{"formula": "Zn2HfO4", "sg": "C2/m", "xc": "MACE-MPA-0 (machine-learned potential)", "VRH shear modulus G [GPa]": 41.58, "Hill Young's modulus E_H [GPa]": 112.1, "Hill-averaged Poisson ratio": 0.348, "isotropic aggregate V_P [km/s]": 5.154, "speed of sound (shear waves, polycrystal) [km/s]": 2.488, "Θ_D (elastic) [K]": 352.4}
{"formula": "MgNi2In4 intermetallic", "sg": "R-3m", "xc": "MACE-MPA-0 (machine-learned potential)", "VRH shear modulus G [GPa]": 25.28, "Hill Young's modulus E_H [GPa]": 65.57, "elastic constant C11 [GPa]": 91.43, "elastic constant C12 [GPa]": 37.16, "elastic constant C13 [GPa]": 35.18, "elastic constant C33 [GPa]": 86.80}
{"formula": "MgHgTe2 (magnesium mercury telluride)", "sg": "I-42d", "xc": "PET-OMAD-S (machine-learned potential)", "VRH shear modulus G [GPa]": 8.20, "Hill Young's modulus E_H [GPa]": 22.92, "elastic constant C11 [GPa]": 42.57, "elastic constant C12 [GPa]": 34.69, "elastic constant C13 [GPa]": 34.01, "elastic constant C33 [GPa]": 42.99}
{"formula": "Hf3Co2Ga4 intermetallic", "sg": "P-6", "xc": "SevenNet-0 (machine-learned potential)", "remark": "doubtful: it relaxed to a cell whose proportions differ from the given one's by over 8%", "VRH shear modulus G [GPa]": 19.02, "Hill Young's modulus E_H [GPa]": 54.21, "elastic constant C11 [GPa]": 158.3, "elastic constant C12 [GPa]": 112.3, "elastic constant C13 [GPa]": 117.0, "elastic constant C33 [GPa]": 116.4}